crystal  space group  theory  remark  highest optical phonon frequency at Γ [1/cm]
AlCoRuZr  F-43m  MACE-MPA-0 (machine-learned potential)  without LO-TO splitting  296